Calculated properties

At the LAK with a full core hole on r²SCAN geometries level, the O atom (of those within 4 Å) whose 1s level changes most at an O vacancy (charge +2) in In2O3 with an amorphous structure (remark: such values missed their lab check; a learned potential made the glass; some sites aren't minima in HSE06; some sites include a lasting rearrangement of the glass) shows a shift of the onset of the O K-edge absorption (relative to the same atom without the defect, mean over 16 sites) of -0.24 eV, a shift of the onset of the O K-edge absorption (relative to the same atom without the defect, lowest of 16 sites) of -0.68 eV, a shift of the onset of the O K-edge absorption (relative to the same atom without the defect, highest of 16 sites) of 0.12 eV, a scatter (1σ) of the shift of the onset of the O K-edge absorption (over 16 sites) of 0.27 eV, a shift of the onset of the O K-edge absorption (relative to the same atom without the defect, mean over the 9 sites where it's bonded to 3 In) of -0.28 eV and a shift of the onset of the O K-edge absorption (relative to the same atom without the defect, mean over the 7 sites where it's bonded to 4 In) of -0.18 eV.